First-principles data

compound  system  theory  remark  result
reaction MoH(Cp)* → Mo(Cp)* + H* on Mo(110)  -  optB88-vdW//rev-vdW-DF2  the same calculation in rev-vdW-DF2 missed its lab check  Ea from the adsorbed reactant 0.36 eV
MoO(OH)Cl* dissociation to MoOCl* + OH* on β-Mo2N(001) (Mo/N termination)  -  rev-vdW-DF2  this method missed its lab check  Ea from the adsorbed reactant 0.57 eV
the reaction CHC* → C2* + H* on Si-terminated tetragonal WSi2(112)  -  RPBE//rev-vdW-DF2  a much lower path may exist  Ea from the adsorbed reactant 1.86 eV
reaction H2* → 2 H* on Al-terminated θ-CuAl2(001) precovered with 2.7 (Cp) per nm²  1.83 nm² of surface per periodic cell  RPBE//rev-vdW-DF2  -  Ea from the adsorbed reactant 1.37 eV; ETS − E(separately adsorbed products) 1.17 eV; apparent activation barrier, referenced to the gas-phase reactant 1.42 eV
the reaction Rh(acac)* → Rh* + acac* on Rh(211)  acac: acetylacetonate  optB88-vdW//rev-vdW-DF2  the same calculation in rev-vdW-DF2 missed its lab check  Ea from the adsorbed reactant 0.52 eV
OCCHCO* → CHCO* + CO* on Ru(10-11)  -  optB88-vdW//rev-vdW-DF2  the same calculation in rev-vdW-DF2 missed its lab check  Ea from the adsorbed reactant 0.92 eV
CH3Cl(a) → CH3(a) + Cl(a) on the Ni(111) facet  -  optB88-vdW//rev-vdW-DF2  the same calculation in rev-vdW-DF2 missed its lab check  Ea from the adsorbed reactant 0.57 eV; apparent activation barrier, referenced to the gas-phase reactant 0.05 eV
CH3CHNCH3* → CH3CNCH3* + H* on Al/Ni-terminated NiAl(110)  -  r²SCAN+rVV10//rev-vdW-DF2  the same calculation in rev-vdW-DF2 missed its lab check  Ea from the adsorbed reactant 0.28 eV; apparent activation barrier, referenced to the gas-phase reactant -0.81 eV
CH2NH(a) → CH2N(a) + H(a) on the Co(0001) facet  -  rev-vdW-DF2  this method missed its lab check  Ea from the adsorbed reactant 0.72 eV; apparent activation barrier, referenced to the gas-phase reactant -0.81 eV
surface reaction CCN(ads) → CN(ads) + C(ads) on Ru/Si-terminated, CsCl-structured RuSi(110)  -  RPBE//rev-vdW-DF2  -  Ea from the adsorbed reactant 1.46 eV
the reaction SiI* → I* + Si* on Si-terminated ZrSi2(021) (axes c < a < b)  -  r²SCAN+rVV10//rev-vdW-DF2  the same calculation in rev-vdW-DF2 missed its lab check  Ea from the adsorbed reactant 0.49 eV
surface reaction Ta((CH3)3CN)(NH2)(ads) → Ta(NH2)(ads) + (CH3)3CN(ads) on N-terminated ε-TaN(10-11)  -  RPBE//rev-vdW-DF2  -  Ea from the adsorbed reactant 1.20 eV
the reaction Ti(CH3NCH2)* → Ti* + CH3NCH2* on Si/Ti-terminated Ti5Si3(0001)  -  RPBE//rev-vdW-DF2  its magnetic state may differ from rev-vdW-DF2's  Ea from the adsorbed reactant 0.72 eV
the reaction CHCHCH* → C2H2* + CH* on Ni/Si-terminated NiSi(111) precovered with 13.0 Si per nm²  1.16 nm² cell  rev-vdW-DF2  this method missed its lab check on clean surfaces' barriers  Ea from the adsorbed reactant 1.70 eV; ETS − E(separately adsorbed products) 1.52 eV; transition-state energy relative to that on the clean surface, both referenced to the gas phase 0.39 eV
the reaction Ti(NH3)I2* → TiI2* + NH3* on N/Ti-terminated TiN(100)  -  optB88-vdW//rev-vdW-DF2  the same calculation in rev-vdW-DF2 missed its lab check  Ea from the adsorbed reactant 0.17 eV
CH3CHNC(CH3)NC(CH2)CH3(ads) → CH3C(CH2)NC(CH3)NCCH3(ads) + H(ads) on Ni-terminated δ-Ni2Si(100) (axes b < a < c)  -  optB88-vdW//rev-vdW-DF2  the same calculation in rev-vdW-DF2 missed its lab check  Ea from the adsorbed reactant 1.14 eV; apparent activation barrier, referenced to the gas-phase reactant -1.94 eV
the reaction Co(Cp)* → Co* + (Cp)* on Co/Si-terminated CoSi(100)  -  rev-vdW-DF2  this method missed its lab check; a much lower path may exist; DFT didn't follow the whole path  Ea from the adsorbed reactant 2.23 eV
the reaction CH3CH2CH3* → CH3CHCH3* + H* on Si-terminated NiSi2(111)  -  RPBE//rev-vdW-DF2  the reactant is unbound in this method, so this means little  Ea from the adsorbed reactant 1.78 eV
BN(a) → B(a) + N(a) dissociation step on the Al/Sc-terminated Al3Sc(111) facet  -  r²SCAN+rVV10//rev-vdW-DF2  the same calculation in rev-vdW-DF2 missed its lab check; the surface itself rearranges  Ea from the adsorbed reactant 1.47 eV
reaction TiCpCl3* → TiCl3* + (Cp)* on Si-terminated C54-TiSi2(111)  -  RPBE//rev-vdW-DF2  DFT didn't follow the whole path; the reactant is unbound in this method, so this means little  Ea from the adsorbed reactant 1.73 eV
CH4* → CH3* + H* on Al/Ir-terminated IrAl(110)  -  rev-vdW-DF2  this method missed its lab check  Ea from the adsorbed reactant 0.64 eV; apparent activation barrier, referenced to the gas-phase reactant 0.52 eV
reaction Al(Me-amd)* → Al* + Me-amd* on Al-terminated RuAl(100)  Me-amd: N,N'-dimethylacetamidinate  optB88-vdW//rev-vdW-DF2  the same calculation in rev-vdW-DF2 missed its lab check  Ea from the adsorbed reactant 0.27 eV
loss of one H atom from adsorbed CH4 to the Ir(111) surface, leaving CH3* and H*, at a CH3C precoverage of 5.8 per nm²  1.03 nm² of surface per periodic cell  optB88-vdW//rev-vdW-DF2  the same calculation in rev-vdW-DF2 missed its lab check on clean surfaces' barriers  Ea from the adsorbed reactant 1.10 eV; ETS − E(separately adsorbed products) 0.84 eV; apparent activation barrier, referenced to the gas-phase reactant 0.80 eV; transition-state energy relative to that on the clean surface, both referenced to the gas phase 0.29 eV
the reaction Ti(cyclo[CCHCHCHCH])Cl3* → TiCl3* + cyclo[CCHCHCHCH]* on Al-terminated γ-TiAl(110)  -  RPBE//rev-vdW-DF2  the top lies below the separated reactants or products  Ea from the adsorbed reactant 0.49 eV